First-principles data

* Ti5Ru4Pd in P4/mmm, neutral Pd vacancy, 40-atom cell: DFT (PBEsol) density of states within about 0.4 eV of the Fermi level 0.558 states/eV per atom
* tetragonal Ag₆GeSO₈ in I4₁/amd, No. 141: DFT-LDA (remark: doubtful: it includes the strain energy of another functional's geometry) formation energy -0.93 eV/atom
* rhombohedral InGeTe in R3̄m, No. 166, 2D sheet, 1 layer: optB86b-vdW electron affinity 5.13 eV
* trigonal CrTaN (101̄0) surface in P31m, No. 157, 8.7 Å film: r2SCAN meta-GGA (remark: doubtful) magnetic moment 0.36 μB/atom
* monoclinic Ti₄HfC₅ (100) surface in C2/m, No. 12, 8.9 Å film: HSE06 hybrid DFT work function 4.01 eV
* cubic Sn₆SiO₈ in F4̄3m, No. 216, rhenium-on-tin substitution, 8.33% Re: r2SCAN meta-GGA net spin moment of the cell 0.999 μB, largest spin moment on one atom 0.927 μB
* trigonal Sn₄AsTe₇ in P3̄m1, No. 164, bromine-on-tellurium substitution (site 4 of 4), 1 in 21: r2SCAN+rVV10 lattice constant a 4.224 Å, lattice constant c 24.38 Å, mean distance from the doped site to its 6 nearest neighbours 3.226 Å, change in volume per atom 1.134 %
* tetragonal V₃TaO₁₀ in P4̄m2, No. 115, nitrogen-on-oxygen substitution (next to 1 V), 10% N: TASK net spin moment of the cell 1 μB, largest spin moment on one atom 0.715 μB